{"compound": "hexagonal LuCsS2", "space_group": "No. 194", "method": "r2SCAN+rVV10", "Cs 5p electron count per atom (filled states)": 5.9, "mean energy of the filled cesium 5p states measured from the valence band edge [eV]": -8.17, "Lu 5d electron count per atom (filled states)": 1.8, "Lu 4f electron count per atom (filled states)": 14, "mean energy of the filled lutetium 4f states measured from the valence band edge [eV]": -3.54, "S 3p electron count per atom (filled states)": 4.9}
{"compound": "tetragonal Pd7SbTe2", "space_group": "No. 139", "method": "DFT-r2SCAN", "Te 5s electron count per atom (filled states)": 1.7, "occupied Te 5s band centre relative to E_F [eV]": -12.92, "Te 5p electron count per atom (filled states)": 4.1, "occupied Te 5p band centre relative to E_F [eV]": -4.90}
{"compound": "tetragonal PtNiCo", "space_group": "No. 107", "method": "DFT-r2SCAN", "Co 3d electron count per atom (filled states)": 7.7, "occupied Co 3d band centre relative to E_F [eV]": -2.82, "Ni 3d electron count per atom (filled states)": 8.8, "occupied Ni 3d band centre relative to E_F [eV]": -2.17, "Pt 5d electron count per atom (filled states)": 9.0, "occupied Pt 5d band centre relative to E_F [eV]": -3.87}
{"compound": "monoclinic C19H18O", "space_group": "No. 9", "method": "r2SCAN+rVV10", "C 2p electron count per atom (filled states)": 2.9, "mean energy of the filled carbon 2p states measured from the valence band edge [eV]": -4.35, "H 1s electron count per atom (filled states)": 0.7, "mean energy of the filled hydrogen 1s states measured from the valence band edge [eV]": -5.48, "O 2p electron count per atom (filled states)": 4.6, "mean energy of the filled oxygen 2p states measured from the valence band edge [eV]": -3.74}
{"compound": "FeIr2Pt", "space_group": "I-4m2", "method": "DFT-r2SCAN", "Fe 3d electron count per atom (filled states)": 6.5, "occupied Fe 3d band centre relative to E_F [eV]": -3.72, "Ir 5d electron count per atom (filled states)": 8.0, "occupied Ir 5d band centre relative to E_F [eV]": -3.56, "Pt 5d electron count per atom (filled states)": 8.9, "occupied Pt 5d band centre relative to E_F [eV]": -4.39}
{"compound": "monoclinic Ga2Sr2Si", "space_group": "No. 12", "method": "DFT-r2SCAN", "Ga 4s electron count per atom (filled states)": 1.3, "occupied Ga 4s band centre relative to E_F [eV]": -6.45, "Ga 4p electron count per atom (filled states)": 2.7, "occupied Ga 4p band centre relative to E_F [eV]": -2.26, "Si 3p electron count per atom (filled states)": 3.3, "occupied Si 3p band centre relative to E_F [eV]": -2.86}
{"compound": "tetragonal InNi2Ce2", "space_group": "No. 127", "method": "DFT-r2SCAN", "Ce 5d electron count per atom (filled states)": 2.6, "occupied Ce 5d band centre relative to E_F [eV]": -2.24, "Ce 4f electron count per atom (filled states)": 1.0, "occupied Ce 4f band centre relative to E_F [eV]": -0.81, "Ni 3d electron count per atom (filled states)": 8.8, "occupied Ni 3d band centre relative to E_F [eV]": -2.08}
{"compound": "monoclinic Pd4MnSb", "space_group": "No. 12", "method": "DFT-r2SCAN", "Sb 5p electron count per atom (filled states)": 3.3, "occupied Sb 5p band centre relative to E_F [eV]": -4.61}
{"compound": "tetragonal Ca4SiP4", "space_group": "No. 137", "method": "DFT-r2SCAN", "Si 3p electron count per atom (filled states)": 2.6, "P 3p electron count per atom (filled states)": 4.6, "mean energy of the filled phosphorus 3p states measured from the valence band edge [eV]": -1.72}
{"compound": "Li3Cu4SnO8", "space_group": "C2/m", "method": "DFT-r2SCAN", "O 2p electron count per atom (filled states)": 5.1, "occupied O 2p band centre relative to E_F [eV]": -3.72}
{"compound": "tetragonal Fe3Tm2Si5", "space_group": "No. 128", "method": "DFT-r2SCAN", "Tm 5d electron count per atom (filled states)": 2.5, "occupied Tm 5d band centre relative to E_F [eV]": -3.29, "Fe 3d electron count per atom (filled states)": 7.1, "occupied Fe 3d band centre relative to E_F [eV]": -1.94, "Si 3p electron count per atom (filled states)": 2.8, "occupied Si 3p band centre relative to E_F [eV]": -4.16}
{"compound": "tetragonal GaPt7Ca2Si3", "space_group": "No. 119", "method": "DFT-r2SCAN", "Pt 5d electron count per atom (filled states)": 9.1, "occupied Pt 5d band centre relative to E_F [eV]": -3.82, "Ga 4s electron count per atom (filled states)": 1.3, "occupied Ga 4s band centre relative to E_F [eV]": -6.85, "Ga 4p electron count per atom (filled states)": 2.2, "occupied Ga 4p band centre relative to E_F [eV]": -4.71}
{"compound": "Zr5B2Te", "space_group": "I4/mcm", "method": "DFT-r2SCAN", "Te 5p electron count per atom (filled states)": 4.1, "occupied Te 5p band centre relative to E_F [eV]": -4.98}
{"compound": "trigonal VNpSrO6", "space_group": "No. 149", "method": "r2SCAN+U", "Np 6d electron count per atom (filled states)": 1.6, "mean energy of the filled neptunium 6d states measured from the valence band edge [eV]": -4.80, "Np 5f electron count per atom (filled states)": 3.6, "mean energy of the filled neptunium 5f states measured from the valence band edge [eV]": -2.59, "V 3d electron count per atom (filled states)": 2.9, "mean energy of the filled vanadium 3d states measured from the valence band edge [eV]": -3.71}
{"compound": "monoclinic Pd6RhTa2", "space_group": "No. 12", "method": "DFT-r2SCAN", "Ta 5d electron count per atom (filled states)": 3.7, "occupied Ta 5d band centre relative to E_F [eV]": -3.31, "Rh 4d electron count per atom (filled states)": 8.3, "occupied Rh 4d band centre relative to E_F [eV]": -2.98, "Pd 4d electron count per atom (filled states)": 9.2, "occupied Pd 4d band centre relative to E_F [eV]": -3.34}
{"compound": "Er(NO3)3", "space_group": "P21/c", "method": "r2SCAN+rVV10", "Er 5d electron count per atom (filled states)": 1.2, "mean energy of the filled erbium 5d states measured from the valence band edge [eV]": -4.32, "N 2p electron count per atom (filled states)": 1.8, "mean energy of the filled nitrogen 2p states measured from the valence band edge [eV]": -7.58, "O 2p electron count per atom (filled states)": 4.4, "mean energy of the filled oxygen 2p states measured from the valence band edge [eV]": -3.03}
{"compound": "LaPd2PtP", "space_group": "P4/nmm", "method": "DFT-r2SCAN", "Pt 5d electron count per atom (filled states)": 8.9, "occupied Pt 5d band centre relative to E_F [eV]": -3.74, "P 3p electron count per atom (filled states)": 3.6, "occupied P 3p band centre relative to E_F [eV]": -4.52}
{"compound": "tetragonal In4AuNi", "space_group": "No. 123", "method": "DFT-r2SCAN", "Ni 3d electron count per atom (filled states)": 8.9, "occupied Ni 3d band centre relative to E_F [eV]": -1.77, "Au 5d electron count per atom (filled states)": 9.5, "occupied Au 5d band centre relative to E_F [eV]": -5.36, "In 5s electron count per atom (filled states)": 1.1, "occupied In 5s band centre relative to E_F [eV]": -5.76}
{"compound": "monoclinic IrTl2K2O6", "space_group": "No. 12", "method": "DFT-r2SCAN", "K 3p electron count per atom (filled states)": 5.9, "occupied K 3p band centre relative to E_F [eV]": -13.77, "Tl 6s electron count per atom (filled states)": 1.0, "occupied Tl 6s band centre relative to E_F [eV]": -5.51, "Tl 6p electron count per atom (filled states)": 0.7, "occupied Tl 6p band centre relative to E_F [eV]": -4.25}
{"compound": "monoclinic Nb13NaO33", "space_group": "No. 12", "method": "DFT-r2SCAN", "Nb 4d electron count per atom (filled states)": 2.5, "mean energy of the filled niobium 4d states measured from the valence band edge [eV]": -3.92, "O 2p electron count per atom (filled states)": 4.8, "mean energy of the filled oxygen 2p states measured from the valence band edge [eV]": -2.64}
{"compound": "full-Heusler SnNi2Yb", "method": "DFT-r2SCAN", "Yb 5d electron count per atom (filled states)": 2.5, "occupied Yb 5d band centre relative to E_F [eV]": -3.41, "Yb 4f electron count per atom (filled states)": 13.5, "occupied Yb 4f band centre relative to E_F [eV]": -0.77, "Ni 3d electron count per atom (filled states)": 8.9, "occupied Ni 3d band centre relative to E_F [eV]": -1.64}
{"compound": "Y2Pt5B", "space_group": "Cm", "method": "DFT-r2SCAN", "Y 4d electron count per atom (filled states)": 1.9, "occupied Y 4d band centre relative to E_F [eV]": -3.72, "Pt 5d electron count per atom (filled states)": 8.9, "occupied Pt 5d band centre relative to E_F [eV]": -3.87, "B 2p electron count per atom (filled states)": 2.6, "occupied B 2p band centre relative to E_F [eV]": -5.22}
{"compound": "tetragonal AlIr2NbLa", "space_group": "No. 119", "method": "DFT-r2SCAN", "La 5d electron count per atom (filled states)": 2.1, "occupied La 5d band centre relative to E_F [eV]": -2.61, "La 4f electron count per atom (filled states)": 0.2, "occupied La 4f band centre relative to E_F [eV]": -2.16, "Nb 4d electron count per atom (filled states)": 4.2, "occupied Nb 4d band centre relative to E_F [eV]": -2.75}
{"compound": "monoclinic Sr2K2TeO6", "space_group": "No. 12", "method": "DFT-r2SCAN", "K 3p electron count per atom (filled states)": 6.0, "mean energy of the filled potassium 3p states measured from the valence band edge [eV]": -12.48, "Te 5s electron count per atom (filled states)": 0.7, "mean energy of the filled tellurium 5s states measured from the valence band edge [eV]": -8.48, "Te 5p electron count per atom (filled states)": 1.3, "mean energy of the filled tellurium 5p states measured from the valence band edge [eV]": -4.43}
{"compound": "RbNdP4O12", "space_group": "P21/c", "method": "DFT-r2SCAN", "O 2p electron count per atom (filled states)": 5.0, "mean energy of the filled oxygen 2p states measured from the valence band edge [eV]": -2.57}
{"compound": "Bi2V3(PO4)6", "space_group": "P1", "method": "r2SCAN+U", "Bi 6s electron count per atom (filled states)": 1.9, "mean energy of the filled bismuth 6s states measured from the valence band edge [eV]": -9.16, "Bi 6p electron count per atom (filled states)": 1.2, "mean energy of the filled bismuth 6p states measured from the valence band edge [eV]": -5.35, "V 3d electron count per atom (filled states)": 2.9, "mean energy of the filled vanadium 3d states measured from the valence band edge [eV]": -3.83}
{"compound": "orthorhombic InZn2Ni", "space_group": "No. 63", "method": "DFT-r2SCAN", "In 5p electron count per atom (filled states)": 2.8, "occupied In 5p band centre relative to E_F [eV]": -3.65}
{"compound": "orthorhombic Au2Pd3Mg", "space_group": "No. 65", "method": "DFT-r2SCAN", "Pd 4d electron count per atom (filled states)": 9.5, "occupied Pd 4d band centre relative to E_F [eV]": -2.28, "Au 5d electron count per atom (filled states)": 9.7, "occupied Au 5d band centre relative to E_F [eV]": -4.05}
{"compound": "monoclinic ZnLi2GeO4", "space_group": "No. 7", "method": "DFT-r2SCAN", "Zn 3d electron count per atom (filled states)": 9.9, "mean energy of the filled zinc 3d states measured from the valence band edge [eV]": -3.73, "Ge 4s electron count per atom (filled states)": 0.5, "mean energy of the filled germanium 4s states measured from the valence band edge [eV]": -6.56, "Ge 4p electron count per atom (filled states)": 1.0, "mean energy of the filled germanium 4p states measured from the valence band edge [eV]": -3.63}
{"compound": "hexagonal Zn3Ag2Ba", "space_group": "No. 191", "method": "DFT-r2SCAN", "Ba 5p electron count per atom (filled states)": 6.0, "occupied Ba 5p band centre relative to E_F [eV]": -13.67, "Ag 4d electron count per atom (filled states)": 9.9, "occupied Ag 4d band centre relative to E_F [eV]": -5.15, "Zn 3d electron count per atom (filled states)": 10, "occupied Zn 3d band centre relative to E_F [eV]": -7.47}
{"compound": "tetragonal Ga3ZnPd4Ba2", "space_group": "No. 115", "method": "DFT-r2SCAN", "Ba 5p electron count per atom (filled states)": 5.9, "occupied Ba 5p band centre relative to E_F [eV]": -13.46, "Pd 4d electron count per atom (filled states)": 9.4, "occupied Pd 4d band centre relative to E_F [eV]": -3.17, "Zn 3d electron count per atom (filled states)": 10, "occupied Zn 3d band centre relative to E_F [eV]": -7.34}
{"compound": "cubic GaAuHf6", "space_group": "No. 200", "method": "DFT-r2SCAN", "Ga 4p electron count per atom (filled states)": 2.5, "occupied Ga 4p band centre relative to E_F [eV]": -2.56}